Calculated properties

Q: What does revTPSS give for ZnSc3Ru2 in P4/mmm (remark: doubtful: it includes the strain energy of another functional's geometry)?
A: The ΔH$_{f}$ is -0.50 eV atom⁻¹.

Q: What does PET-OMat-S (machine-learned potential) give for tetragonal TaIr$_{2}$Ni in P4/mmm?
A: The ΔH$_{f}$ is -0.55 eV atom⁻¹.

Q: What does PBEsol give for oP10-chromium tetraboride?
A: The ΔH$_{f}$ is -0.35 eV atom⁻¹.

Task: estimate the PBEsol result for orthorhombic LiFeBr$_{4}$ in Cmmm (remark: doubtful: it relaxed to a cell whose proportions differ from the given one's by over 8%).
Answer: ΔH$_{f}$ -0.88 eV atom⁻¹